Q: What does optB86b-vdW on r2SCAN geometries give for Fe diffusing interstitially in Mo3Si (space group Pm-3n)?
A: The magnetic moment of Fe at the transition state is 0 Bohr magnetons.

Task: estimate the PBEsol on HSE06 geometries result for Ga incorporated on the Sn sublattice paired with N incorporated on the O sublattice in rutile SnO2 (space group P42/mnm) (charge -1, spin 1/2, about C2v symmetry, nucleus: Sn with 5 O at 2.07 to 2.09 Å and 1 N at 2.11 Å, 2.11 Å from the atom with the most spin, mean of 2 alike) (remark: the isotropic part lacks core polarization).
Answer: isotropic component of the tin-119 hyperfine tensor 447 MHz and anisotropic ¹¹⁹Sn hyperfine coupling constant b (A∥ = a + 2b) 8.76 MHz

Q: What does transition-state theory on HSE06-D3(BJ)//r2SCAN+rVV10 give for the reaction Ge-O-H* + ZrCl4 → Ge-O-ZrCl3* + HCl (next cycle's ligand exchange; following O-H* + GeCl4 → O-GeCl3* + HCl and then O-GeCl3* + H2O → O-GeCl2(OH)* + HCl and then O-GeCl2(OH)* + H2O → O-GeCl(OH)2* + HCl and then O-GeCl(OH)2* + H2O → O-Ge(OH)3* + HCl; the grafted Ge is bonded to one O of the surface) on (101) face of α-cristobalite (SiO2) bearing 4.9 single silanols (≡Si–OH) per square nanometre (1.63 nm² surface cell) (remark: r2SCAN+rVV10 missed its lab check on barriers; a lower path may exist; the products lie above the transition state)?
A: The log10 k for the surface reaction of the adsorbed reactant (k in s⁻¹, 100 °C) is 0.2, the log10 k for the surface reaction of the adsorbed reactant (k in s⁻¹, 200 °C) is 2.8, the log10 k for the surface reaction of the adsorbed reactant (k in s⁻¹, 300 °C) is 4.5 and the log10 k for the surface reaction of the adsorbed reactant (k in s⁻¹, 400 °C) is 5.7.

Task: estimate the HSE06-D3(BJ)//r2SCAN+rVV10 result for the reaction Fe* + 3 F* + 2 Hhfac(g) → Fe vacancy + FeF(hfac)2(g) + 2 HF(g) at a top Fe atom (originally bonded to 5 F) on FeF3(01-12) surface at its five-coordinated site (surface unit cell of 1.33 nm²) (remark: r2SCAN+rVV10 missed its lab check on which materials etch).
Answer: overall reaction energy, normalized per atom removed 3.20 eV

Q: What does HISS give for interstitial H in amorphous In-Si-Zn oxide (In:Si:Zn = 3:1:2) (mean over samples, Fermi level at the conduction band minimum, against ½H2) (remark: a learned potential made the glass; not checked against measurements)?
A: The lowest defect formation energy over all sites, charge state +1 is -0.73 eV and the formation energy of the charge -1 defect at its most stable site, with only hydrides counted in the -1 state is 0.03 eV.

Task: estimate the r²SCAN result for Ti incorporated on the Hf sublattice paired with the Li interstitial in m-HfO2 (N↑ − N↓ equivalent to 0 μB at q = +1 and 1 μB at q = 0) (remark: such barriers missed their lab check, and real ones can be far lower).
Answer: Marcus activation energy for electron capture by the defect in charge state +1 0.16 eV

Task: estimate the LAK on r2SCAN geometries result for an In atom (bonded to 6 O; 3.05 Å from the defect) at interstitial H (charge -1; as H on metal; nearest metals Ga at 1.6 Å, Ga at 2.3 Å, Ga at 2.5 Å, Ga at 2.7 Å and Ga at 3.0 Å) in amorphous mixed oxide of indium, gallium and zinc in the atomic proportions 2:3:1 (remark: such values missed their lab check, which had only other elements; a learned potential made the glass; usually not the lowest form at this charge; the sign means little, as η is near 1).
Answer: ¹¹⁵In quadrupole coupling C_Q (eQV_zz/h) 237 MHz

Q: What does LAK on r2SCAN geometries give for an O atom (bonded to 1 In and 2 Ga; 2.95 Å from the defect) at an O vacancy with one H 2.0 Å away (charge -1; as H on metal; the missing O was bonded to 1 In and 2 Ga; the metals nearest to the vacant site are Ga at 1.5 Å, In at 1.6 Å, Ga at 2.3 Å, Ga at 3.3 Å and Zn at 3.6 Å) in amorphous In-Ga-Zn oxide (In:Ga:Zn = 1:4:1) (remark: such values missed their lab check; a learned potential made the glass; metals trap two of the electrons, and in HSE06 such forms are almost never as stable as charge +1)?
A: The ¹⁷O quadrupole coupling constant (C_Q) is 5.82 MHz.

Q: What does ωB97M-V//ωB97X-D3(BJ) give for the metathesis reaction Hf(CH3O)4(g) + SiH3N(CH3)2(g) → Hf(N(CH3)2)(CH3O)3(g) + SiH3OCH3(g) (remark: not checked against measurements; the saddle lies below the separated products; part of the path wasn't followed, so the barrier may be higher)?
A: The enthalpy barrier at 298 K for the singlet channel relative to the free reactants is 20.7 kJ/mol.

Q: What does HSE06 on r2SCAN geometries give for an In atom (bonded to 5 O; 2.58 Å from the defect) at interstitial H (charge +1; as a hydroxyl; nearest metals In at 2.4 Å, Ga at 2.4 Å, Ga at 2.5 Å, In at 2.6 Å and In at 3.8 Å) in amorphous InGaO_x (In/Ga = 1/1) (remark: such values missed their lab check, which had only other elements; a learned potential made the glass)?
A: The ¹¹⁵In quadrupole coupling C_Q (eQV_zz/h) is 190 MHz.

Q: What does optB86b-vdW on r2SCAN geometries give for Be diffusing by the vacancy mechanism in NbN (space group P-6m2) (substitutional on the Nb site, paired with V_Nb) (remark: not checked against measurements)?
A: The impurity–vacancy binding energy (positive if attractive) is 1.31 eV.

Task: estimate the ωB97X-D3(BJ) result for the reactant complex of the gas-phase ligand exchange Ir(Me-amd)(CO)2 + AlH3 → IrH(CO)2 + AlH2(Me-amd) (singlet; Me-amd: N,N'-dimethylacetamidinate).
Answer: scissile Ir–N bond distance 2.09 Å, bond order (Mayer) of the Ir–N bond broken on going from reactants to products 0.92, scissile Al–H bond distance 1.60 Å, bond order (Mayer) of the Al–H bond broken on going from reactants to products 0.93, Ir-H internuclear distance for the bond formed in going from reactants to products 3.20 Å and MBO(Ir–H) for the bond formed during the reaction 0.02

Task: estimate the PBE0-D3(BJ) on r2SCAN+rVV10 geometries result for the reaction Si-Si + CH3OH → Si-OCH3 + H-Si of one molecule with one Si-Si bond in hydrogenated amorphous silicon, with 10% H (modelled as H12Si108) (lowest found in a search over such bonds) (remark: barely checked against measurements; a learned potential made the glass; some cells of the glass have a lower form; probably about 0.2 eV too low, to judge by coupled cluster on molecules).
Answer: TS energy (relative to the isolated molecule and bare glass) 0.45 eV

Q: What does r2SCAN molecular dynamics give for the O primary knock-on atom (PKA) in Si2N2O (sinoite-type, c < b < a setting, 2-coordinated by Si, 200-atom cell, T = 0 K, PKA aimed ~3° off a bond axis, towards the bonded neighbour, 3° from the closest bond direction, 84° from c, passing 0.1 Å from the Si atom 1.6 Å ahead, one run, E_PKA = 51.4 eV) (remark: the pseudopotentials are a few % off in the closest collision)?
A: The excess potential energy over the defect-free crystal at t = 312.28 fs is 29.08 eV.

Task: estimate the r2SCAN+rVV10 result for the clean m-WO3(001) surface with an adsorbed Rh_3 cluster (prior to any reaction with the substrate) (remark: this method missed its lab check; an atom lies within the surface; the flat form isn't level).
Answer: energy of the heaped or upright form relative to the flat-lying form 0.56 eV

Q: What does r2SCAN ΔSCF on r2SCAN+rVV10 geometries give for a surface Zr atom (bonded to 6 O, and to Cl of the adsorbate; 1.3 Å below the adsorbate-free surface's top heavy atom) beside the adsorbed product of the step O-H* + AlMe2Cl → O-AlMeCl* + CH4 on hydroxylated monoclinic ZrO2(-111) surface (4.5 bridging OH/nm²) (areal coverage of 0.75 per square nanometer) (remark: its lab check passed, but had no case like this; the product may have lower forms; less sure for a transition metal in a compound)?
A: The Zr 3d5/2 core-level shift with respect to the substrate line is 0.41 eV, the initial-state contribution to the Zr 3d5/2 core-level shift relative to the substrate peak is 0.35 eV and the core-hole screening contribution to the Zr 3d5/2 BE shift relative to the substrate signal is 0.06 eV.

Q: What does r²SCAN give for an O atom (bonded to 2 In and 1 Ga; to 3 In and 1 Ga without the defect; 2.85 Å from the defect) at an O vacancy holding one H (charge +1; as H on metal; the missing O was bonded to 1 In and 2 Ga; nearest metals Ga at 1.9 Å, Ga at 2.5 Å, In at 2.6 Å, In at 2.9 Å and Ga at 3.6 Å) in amorphous InGaO_x (In/Ga = 2/1) (remark: not checked against measurements; a learned potential made the glass; without the cell's charged background, about 0.2 eV higher per unit of positive charge; with the core hole its sign may differ)?
A: The initial-state oxygen 1s core-electron binding energy minus its mean value in the film without defects is 0.18 eV and the change in the atom's initial-state O 1s binding energy on introducing the defect is 0.23 eV.

Q: What does harmonic transition-state theory on optB88-vdW//rev-vdW-DF2 give for the reaction NiCp(NO)* → Ni(cyclo[CCHCHCHCH])(NO)* + H* on Ni/Si-terminated NiSi(010) (axes b < a < c) (remark: the same calculation in rev-vdW-DF2 missed its lab check on barriers; an adsorbate's ring lies on the surface, and has nearly left its metal)?
A: The 300 °C reverse rate constant per site at unit coverages, log10(k/s⁻¹) is 0.1.

Q: What does r2SCAN+rVV10//rev-vdW-DF2 give for NH2 adsorbate on Rh(111) with a preadsorbed Me-amd density of 2.5 nm⁻² (1.57 nm² cell, Me-amd: N,N'-dimethylacetamidinate) (remark: the same calculation in rev-vdW-DF2 missed its lab check on clean surfaces; the slab's lower magnetic state isn't used; the clean surface's cell may differ in width)?
A: The E_ads − E_ads(clean surface), positive if weaker is 0.14 eV.

Task: estimate the rev-vdW-DF2 result for C2H5 adsorbed on Ir(111) already carrying 11.6 F adatoms per square nanometre (1.03 nm² surface supercell).
Answer: minimum adsorbate–surface C–Ir distance 2.12 Å, minimum adsorbate–surface H–Ir distance 1.86 Å, maximum C-H bond length within the adsorbate 1.19 Å and d_C–C of the adsorbed species 1.50 Å

Task: estimate the detailed balance with unit sticking on RPBE//rev-vdW-DF2 result for CH2CNCCH adsorbed on the Co/Si-terminated CoSi2(110) surface (remark: the same calculation in rev-vdW-DF2 missed its lab check on binding energies).
Answer: log10 k_des (s⁻¹) at 200 °C -6.2, log10 k_des (s⁻¹) at 300 °C -1.5 and log10 k_des (s⁻¹) at 400 °C 1.8

Task: estimate the HISS result for interstitial O in amorphous In-Zn oxide (In:Zn = 5:1) (at a site where it rests at charge 0 as a peroxide ion, with O bonded to Zn at 1.95 Å, In at 2.36 Å, and O bonded to Zn at 2.12 Å, In at 2.15 Å) (remark: a learned potential made the glass; not checked against measurements, and a related check on crystals missed; a single hole may be bound too weakly; one site in one model; includes a lasting rearrangement of the glass).
Answer: (1-/0) acceptor level below the conduction band 0.02 eV

Q: What does r2SCAN ΔSCF give for an O atom (neighbours Ga at 1.88 Å (which has 4 O), Ga at 1.88 Å (4 O), Ga at 2.03 Å (5 O); 3.34 Å from the defect) at an O vacancy (charge 0; the missing O was bonded to 2 Ga and 2 Zn; nearest metals Zn at 2.1 Å, Ga at 2.2 Å, Ga at 2.2 Å, Zn at 2.3 Å and Ga at 3.5 Å) in amorphous GaZnO_x (Ga/Zn = 2/1) (remark: not checked against measurements; a learned potential made the glass)?
A: The ΔBE(O 1s) relative to the O mean in the defect-free film is 0.05 eV.

Task: estimate the RPBE ΔSCF on r2SCAN+rVV10 geometries result for a surface W atom (bonded to O and 10 W, and to C of the adsorbate; 1.1 Å below the adsorbate-free surface's top heavy atom; one of 2 alike) beside the adsorbed product of the step InMe3 → InMe2* + Me* on p(2×1)-O/W(110) (0.5 ML, threefold hollow) (areal coverage of 0.88 per square nanometer) (remark: its lab check passed, but had no case like this; the product may have lower forms).
Answer: W 4f7/2 core-level binding energy relative to EF (calibrated against one experimental peak) 31.58 eV and W 4f7/2 core-level shift with respect to the substrate line 0.19 eV

Q: What does PBEsol give for Pca2₁ ZrO2 with 6.25% Nd on cation sites, compensated by vacancies on 1.56% of O sites (single-domain (111) epitaxial film at -2% in-plane biaxial strain, single Zr30Nd2O63 SQS, 1 ∥ long axis, 3 ∥ polarization defined relative to the fluorite phase) (remark: not checked against measurements)?
A: The piezoelectric coefficient e31 is -0.55 C m⁻², the piezoelectric coefficient e32 is -1.87 C m⁻², the piezoelectric coefficient e15 is 0.19 C m⁻² and the piezoelectric coefficient e24 is 0.79 C m⁻².

Task: estimate the r²SCAN result for one C atom captured by the N monovacancy in HfN (space group Fm-3m) (nearest neighbors of C: 6 Hf).
Answer: QTAIM atomic charge q(C) -2.22 e and C Bader volume 12.9 Å^3

Task: estimate the LAK on r2SCAN geometries result for an O atom (bonded to 2 In and 1 Ga; to 3 In and 1 Ga without the defect; 1.44 Å from the defect) at interstitial H (charge -1; as a hydroxyl; nearest metals Zn at 2.3 Å, In at 2.5 Å, Zn at 2.5 Å, In at 2.7 Å and In at 3.0 Å) in amorphous mixed oxide of indium, gallium and zinc in the atomic proportions 3:1:1 (remark: such values missed their lab check; a learned potential made the glass; metals trap two of the electrons, and in HSE06 such forms are almost never as stable as charge +1).
Answer: ¹⁷O quadrupole coupling constant (C_Q) 2.59 MHz

Q: What does DD-RSH-CAM give for Sn incorporated on the Al sublattice in ordered In0.25Al0.75As (space group P-43m) (ordered alloy) (remark: a lower state may be missing; a further charge may be stable; this method missed its lab check)?
A: The highest stable charge state is 1 e and the minimum stable charge state is -1 e.

Q: What does DD-r2SCAN give for Al on Si's site next to P on C's site in 4H-SiC (space group P63mc) (in its lowest form at each charge) (remark: not checked against measurements)?
A: The minimum principal component of the elastic dipole tensor for q = 0 (positive = expansive) is 18.6 eV, the intermediate eigenvalue of the elastic dipole tensor in charge state 0 (positive for lattice expansion) is 23.0 eV and the largest principal value of the elastic dipole tensor in charge state 0 (positive for lattice expansion) is 23.0 eV.

Task: estimate the ωB97X-D3(BJ) result for the gas-phase TS for protolytic formation of Al(CH3S)(CH3)2 from Al(CH3)3 and CH3SH with release of CH4 (on the singlet potential energy surface).
Answer: forming H–C bond length 1.55 Å and BO_Mayer(H–C) of the forming bond 0.28

Task: estimate the r2SCAN+rVV10 result for a surface O atom (bonded to H, and to Zn of the adsorbate; 0.7 Å below the adsorbate-free surface's top heavy atom) beside reacted ZnEt2 (split into C2H6OZn (with OH from the slab, on O) and C2H5 (on Ge)) on dimerized Ge(100) (2×1) fully covered by OH/H pairs, one per dimer, with the OH groups in line along one side of the row (areal coverage of 0.78 per square nanometer) (remark: other products may be lower).
Answer: r(O-H) 0.96 Å and d(O–Zn_ads) 1.84 Å

Task: estimate the RPBE//r2SCAN+rVV10 result for the ligand transfer F* + TiCl4 → Cl* + TiFCl3, which hands Cl to a top Al atom (originally bonded to 2 O and 2 F; already with 2 Cl in place of as many F) on fluorinated α-Al2O3(0001), with 10.2 F per nm² (1.37 nm² cell) (remark: not checked against measurements; the ligand ends on another atom; the starting surface has a lower form).
Answer: ΔEr from isolated reactants to desorbed products 0.01 eV